Calculations on Ti2Co7 (Fmmm) with LDA yield a total magnetic moment per atom of 0.78 μB/atom.